r²SCAN predicts that Pt$_2$B in P2$_1$/c has an average interband ε₂ between 800 and 2500 nm of 33.
r²SCAN gives Ni$_4$ZnN in C2/c an average interband ε₂ between 800 and 2500 nm of 36.
r²SCAN gives YZr$_5$Ru$_6$ in Cmmm an average interband ε₂ between 800 and 2500 nm of 25.
r2SCAN+rVV10 predicts that SrZrSb$_2$ in R3m has an average interband ε₂ between 800 and 2500 nm of 17.
r²SCAN predicts that Y$_3$Pd$_{12}$Ga in P4/mmm has an average interband ε₂ between 800 and 2500 nm of 24.
r²SCAN predicts that MgAg5Au6 in Cmmm has an average interband ε₂ between 800 and 2500 nm of 13.
r²SCAN gives Zr$_2$IrGe$_2$ in C2/m an average interband ε₂ between 800 and 2500 nm of 28.
r²SCAN predicts that ScTaAl$_2$ in Pmmm has an average interband ε₂ between 800 and 2500 nm of 33.
r²SCAN gives Hf4MnRu3 in P4/mmm an average interband ε₂ between 800 and 2500 nm of 15.
r²SCAN gives Nb4VB6 in Cmmm an average interband ε₂ between 800 and 2500 nm of 36.
r²SCAN gives SrPdZnSi$_2$ in I$\bar{4}$m2 an average interband ε₂ between 800 and 2500 nm of 19.
r²SCAN gives ScNb3In2C2 in P3m1 an average interband ε₂ between 800 and 2500 nm of 36.
r²SCAN predicts that Ba$_3$AuAl$_4$ in Pmmn has an average interband ε₂ between 800 and 2500 nm of 24.
r²SCAN gives Pr$_2$Pd$_2$Pb in P4/mbm an average interband ε₂ between 800 and 2500 nm of 34.
r²SCAN gives V$_3$MoB$_4$ in Pmm2 an average interband ε₂ between 800 and 2500 nm of 34.
r²SCAN gives Sc$_4$Pd$_2$ZnAl in R$\bar{3}$m an average interband ε₂ between 800 and 2500 nm of 16.
r²SCAN gives Ba$_2$RhCuGa$_6$ in R$\bar{3}$m an average interband ε₂ between 800 and 2500 nm of 38.
r²SCAN gives HfP2 in P4/nmm an average interband ε₂ between 800 and 2500 nm of 16.
r²SCAN gives Y$_2$Ir$_{12}$Si$_7$ in P$\bar{3}$ an average interband ε₂ between 800 and 2500 nm of 32.
r²SCAN predicts that Ca$_7$Ge$_3$N$_2$ in Cmmm has an average interband ε₂ between 800 and 2500 nm of 4.8.
r²SCAN predicts that BaPd2Si2 in C2/c has an average interband ε₂ between 800 and 2500 nm of 26.
r²SCAN predicts that TiAl in Pmma has an average interband ε₂ between 800 and 2500 nm of 34.
r²SCAN predicts that Tb2CdGe2 in P4/mbm has an average interband ε₂ between 800 and 2500 nm of 19.
r²SCAN predicts that Zr$_6$MoBi$_2$ in P$\bar{6}$2m has an average interband ε₂ between 800 and 2500 nm of 45.